gaseous Ru(allyl)(CO), name: (allyl)(carbonyl)ruthenium
functional: CCSD(T)//ωB97X-D3(BJ)
remark: not checked against measurements; a ground state's spin is unsure
adiabatic electron affinity (AEA): 1.27 eV
vertical detachment energy (VDE) of the anion: 1.41 eV

gaseous CH2FCH=CH2, name: 3-fluoropropene
functional: r²SCAN-D4//ωB97X-D3(BJ)
remark: not checked against measurements; the ion is at best metastable
AEA to a weakly bound anionic complex of fragments: 0.00 eV
vertical photodetachment energy of the anion (loosely associated fragments): 3.30 eV

gaseous YCl(NEtMe), name: chloro(ethylmethylamido)yttrium
functional: ωB97M-V//ωB97X-D3(BJ)
remark: not checked against measurements
adiabatic electron affinity (AEA): 1.02 eV

gaseous TeH(SiMe3), name: hydrido(trimethylsilyl)tellurium
functional: r²SCAN-D4//ωB97X-D3(BJ)
remark: not checked against measurements; the ion is at best metastable
adiabatic electron affinity (AEA): -0.05 eV
vertical detachment energy (VDE) of the anion: 1.50 eV

gaseous TiCl2(OH), name: dichloro(hydroxo)titanium
functional: r²SCAN-D4//ωB97X-D3(BJ)
remark: not checked against measurements; a structure keeps a stray imaginary mode
adiabatic electron affinity (AEA): 1.20 eV
vertical detachment energy (VDE) of the anion: 1.65 eV

gaseous B, name: boron atom
functional: ωB97M-V//ωB97X-D3(BJ)
remark: not checked against measurements
adiabatic electron affinity (AEA): 0.32 eV

gaseous NMe2, name: dimethylaminyl radical
functional: B2GP-PLYP-D3(BJ)//ωB97X-D3(BJ)
adiabatic electron affinity (AEA): 0.46 eV

gaseous SbCl(SH), name: chloro(sulfanyl)antimony
functional: ωB97M-V//ωB97X-D3(BJ)
remark: not checked against measurements
adiabatic electron affinity (AEA): 1.91 eV

gaseous TiClBr, name: bromochlorotitanium
functional: CCSD(T)//ωB97X-D3(BJ)
remark: not checked against measurements; a ground state's spin is unsure; the ion may have a lower form
adiabatic electron affinity (AEA): 1.23 eV
vertical detachment energy (VDE) of the anion: 1.47 eV

gaseous Si(tBu)F3, name: (tert-butyl)trifluorosilane
functional: r²SCAN-D4//ωB97X-D3(BJ)
remark: this method's mean absolute error is over its lab check's limit; the ion is at best metastable; a dipole-bound anion wouldn't show in this basis
adiabatic electron affinity (AEA): -0.69 eV

gaseous AlH(OH)2, name: hydridodihydroxoaluminium
functional: PBE0-D3(BJ)//ωB97X-D3(BJ)
remark: not checked against measurements; the ion is at best metastable
adiabatic electron affinity (AEA): 0.07 eV
vertical detachment energy (VDE) of the anion: 0.92 eV

gaseous HfF2(NMe2)2, name: bis(dimethylamido)difluorohafnium
functional: r²SCAN-D4//ωB97X-D3(BJ)
remark: not checked against measurements; the ion is at best metastable; a dipole-bound anion wouldn't show in this basis
adiabatic electron affinity (AEA): -0.13 eV

gaseous C4H15O4Si4 (SMILES C[Si]1O[SiH](C)O[SiH](C)O[SiH](C)O1)
functional: ωB97M-V//ωB97X-D3(BJ)
remark: not checked against measurements
adiabatic electron affinity (AEA): 1.63 eV

gaseous SiH2Br2, name: dibromosilane
functional: PBE0-D3(BJ)//ωB97X-D3(BJ)
remark: not checked against measurements
adiabatic electron affinity (AEA): 0.81 eV
vertical detachment energy (VDE) of the anion: 2.67 eV

gaseous AlMe2F, name: fluorodimethylaluminium
functional: B2GP-PLYP-D3(BJ)//ωB97X-D3(BJ)
remark: not checked against measurements; the ion is at best metastable
adiabatic electron affinity (AEA): 0.04 eV
vertical detachment energy (VDE) of the anion: 0.85 eV

gaseous CH3CF
functional: ωB97M-V//ωB97X-D3(BJ)
remark: not checked against measurements
adiabatic electron affinity (AEA): 0.19 eV